DFT results

| formula | system | theory | remark | result |
|---|---|---|---|---|
| amorphous oxide of In and Ga in the atomic ratio 2:1 | O atom (neighbours In at 2.04 Å (which has 5 O), In at 2.09 Å (6 O), In at 2.13 Å (5 O); 2.42 Å from the defect) at interstitial H (charge -1; as H on metal; nearest metals In at 1.8 Å, In at 2.0 Å, In at 3.0 Å, In at 3.4 Å and Ga at 3.5 Å) | HSE06 on r²SCAN geometries | such values missed their lab check; a learned potential made the glass; usually not the lowest form at this charge; includes a lasting rearrangement of the glass | quadrupole coupling C_Q of ¹⁷O 7.05 MHz; field-gradient asymmetry η 0.17 |
| amorphous In-Zn oxide (In:Zn = 1:3) | O atom (bonded to 3 In; 3.42 Å from the defect) at interstitial H (charge +1; as a hydroxyl; nearest metals Zn at 2.3 Å, Zn at 2.4 Å, In at 2.6 Å, In at 2.8 Å and In at 2.9 Å) | DFT-r2SCAN | such values missed their lab check; a learned potential made the glass | quadrupole coupling C_Q of ¹⁷O 4.80 MHz; field-gradient asymmetry η 0.21 |
| amorphous oxide of In and Ga in the atomic ratio 1:1 | O atom (bonded to 3 In and 1 Ga at 2.09 to 2.26 Å), melt-quench model no. 6, without defects | HSE06 on r²SCAN geometries | such values missed their lab check; a learned potential made the glass; the sign means little, as η is near 1 | quadrupole coupling C_Q of ¹⁷O 2.20 MHz |
| amorphous oxide of In and Ga in the atomic ratio 1:2 | O atom (bonded to 1 In and 2 Ga; 3.44 Å from the defect) at an O vacancy (charge 0; the missing O was bonded to 3 In and 1 Ga; nearest metals Ga at 1.8 Å, In at 2.0 Å, In at 2.0 Å, In at 2.8 Å and In at 3.6 Å) | HSE06 on r²SCAN geometries | such values missed their lab check; a learned potential made the glass | quadrupole coupling C_Q of ¹⁷O 4.54 MHz |
| amorphous oxide of In and Zn in the atomic ratio 5:1 | O atom (bonded to 3 In and 1 Zn; 3.33 Å from the defect) at an O vacancy holding two H (charge 0; as two H on metals; the missing O was bonded to 3 In; nearest metals In at 1.8 Å, In at 2.2 Å, In at 2.3 Å, In at 3.1 Å and In at 3.3 Å) | LAK on r²SCAN geometries | such values missed their lab check; a learned potential made the glass; includes a lasting rearrangement of the glass | quadrupole coupling C_Q of ¹⁷O 2.10 MHz |
| amorphous multicomponent oxide with In, Ga and Zn cations in a mole ratio of 1:4:1 | O atom (bonded to 1 In, 1 Ga and 1 Zn; 3.43 Å from the defect) at an O vacancy (charge +2; the missing O was bonded to 1 In and 2 Ga; nearest metals Ga at 2.6 Å, In at 2.6 Å, Ga at 2.8 Å, Ga at 3.0 Å and Ga at 3.2 Å) | LAK on r²SCAN geometries | such values missed their lab check; a learned potential made the glass | quadrupole coupling C_Q of ¹⁷O 4.91 MHz |
| amorphous In-Ga oxide (In:Ga = 1:5) | O atom (of a hydroxyl; neighbours Ga at 1.88 Å (which has 5 O), Ga at 1.95 Å (4 O); H at 0.993 Å; 0.99 Å from the defect) at an O vacancy with two H 4.0 and 5.8 Å away (charge +2; as one H on metal and a hydroxyl; the missing O was bonded to 3 Ga; the metals nearest to the vacant site are Ga at 2.1 Å, Ga at 2.2 Å, Ga at 2.6 Å, Ga at 2.8 Å and Ga at 3.0 Å) | DFT-r2SCAN | such values missed their lab check; a learned potential made the glass; includes a lasting rearrangement of the glass; the sign means little, as η is near 1 | quadrupole coupling C_Q of ¹⁷O 4.88 MHz; field-gradient asymmetry η 0.92 |
| amorphous multicomponent oxide with In, Ga and Zn cations in a mole ratio of 3:2:1 | O atom (bonded to 1 In, 1 Ga and 1 Zn at 1.82 to 2.05 Å), melt-quench model no. 6, without defects | DFT-r2SCAN | such values missed their lab check; a learned potential made the glass | quadrupole coupling C_Q of ¹⁷O 3.20 MHz; field-gradient asymmetry η 0.50 |
| amorphous oxide of Ga and Zn in the atomic ratio 2:1 | O atom (bonded to 2 Ga and 1 Zn; 2.98 Å from the defect) at an O vacancy holding one H (charge +1; as H on metal; the missing O was bonded to 3 Ga; nearest metals Ga at 1.6 Å, Ga at 2.7 Å, Ga at 3.2 Å, Ga at 3.4 Å and Zn at 3.4 Å) | LAK on r²SCAN geometries | such values missed their lab check; a learned potential made the glass | quadrupole coupling C_Q of ¹⁷O 4.98 MHz |
| amorphous Ga₂O₃ | O atom (neighbours Ga at 1.89 Å (which has 4 O), Ga at 1.92 Å (4 O), Ga at 1.93 Å (5 O); 2.17 Å from the defect) at an O vacancy holding one H (charge +1; as H on metal; the missing O was bonded to 3 Ga; nearest metals Ga at 1.9 Å, Ga at 2.0 Å, Ga at 2.4 Å, Ga at 2.8 Å and Ga at 3.6 Å) | DFT-r2SCAN | such values missed their lab check; a learned potential made the glass | quadrupole coupling C_Q of ¹⁷O 6.48 MHz; field-gradient asymmetry η 0.13 |
| amorphous In-Ga-Zn oxide (In:Ga:Zn = 2:1:3) | O atom (bonded to 2 In and 1 Zn; 3.67 Å from the defect) at interstitial H (charge -1; as H on metal; nearest metals Zn at 1.7 Å, In at 1.9 Å, Zn at 2.9 Å, Zn at 3.4 Å and Ga at 3.5 Å) | DFT-r2SCAN | such values missed their lab check; a learned potential made the glass; usually not the lowest form at this charge; includes a lasting rearrangement of the glass | quadrupole coupling C_Q of ¹⁷O -4.98 MHz; field-gradient asymmetry η 0.73 |
| amorphous Ga-Zn oxide (Ga:Zn = 5:1) | O atom (neighbours Ga at 1.81 Å (which has 4 O), Ga at 1.91 Å (3 O), Zn at 1.94 Å (4 O); 3.16 Å from the defect) at an O vacancy (charge 0; the missing O was bonded to 3 Ga; nearest metals Ga at 1.6 Å, Ga at 1.6 Å, Ga at 2.9 Å, Zn at 3.7 Å and Ga at 3.7 Å) | LAK on r²SCAN geometries | such values missed their lab check; a learned potential made the glass | quadrupole coupling C_Q of ¹⁷O 4.73 MHz; field-gradient asymmetry η 0.25 |
| amorphous In-Ga-Zn oxide (In:Ga:Zn = 2:3:1) | O atom (bonded to 2 Ga and 1 Zn; 2.69 Å from the defect) at an O vacancy holding one H (charge -1; as H on metal; the missing O was bonded to 2 In and 1 Ga; nearest metals In at 1.6 Å, Ga at 2.4 Å, In at 2.4 Å, Ga at 2.8 Å and Zn at 3.1 Å) | HSE06 on r²SCAN geometries | such values missed their lab check; a learned potential made the glass; metals trap two of the electrons, and in HSE06 such forms are almost never as stable as charge +1 | quadrupole coupling C_Q of ¹⁷O 5.89 MHz |
| amorphous oxide of Ga and Zn in the atomic ratio 1:1 | O atom (bonded to 4 Zn; 3.12 Å from the defect) at interstitial H (charge +1; as a hydroxyl; nearest metals Zn at 2.3 Å, Zn at 2.3 Å, Ga at 2.4 Å, Zn at 2.5 Å and Ga at 3.0 Å) | HSE06 on r²SCAN geometries | such values missed their lab check; a learned potential made the glass | quadrupole coupling C_Q of ¹⁷O -1.21 MHz |
| amorphous oxide of Ga and Zn in the atomic ratio 1:5 | O atom (bonded to 4 Zn; 2.59 Å from the defect) at an O vacancy with one H 2.3 Å away (charge -1; as H on metal; the missing O was bonded to 1 Ga and 3 Zn; the metals nearest to the vacant site are Zn at 1.3 Å, Ga at 1.5 Å, Zn at 2.0 Å, Zn at 2.4 Å and Zn at 3.5 Å) | DFT-r2SCAN | such values missed their lab check; a learned potential made the glass; metals trap two of the electrons, and in HSE06 such forms are almost never as stable as charge +1 | quadrupole coupling C_Q of ¹⁷O 2.98 MHz; field-gradient asymmetry η 0.33 |
| amorphous oxide of In and Zn in the atomic ratio 2:1 | O atom (bonded to 2 In and 2 Zn; 3.12 Å from the defect) at an O vacancy with one H 3.7 Å away (charge -1; as H on metal; the missing O was bonded to 1 In and 2 Zn; the metals nearest to the vacant site are Zn at 1.7 Å, In at 1.8 Å, Zn at 1.8 Å, Zn at 3.0 Å and In at 3.4 Å) | DFT-r2SCAN | such values missed their lab check; a learned potential made the glass; it may ionize in a larger cell; metals trap two of the electrons, and in HSE06 such forms are almost never as stable as charge +1 | quadrupole coupling C_Q of ¹⁷O -1.74 MHz; field-gradient asymmetry η 0.83 |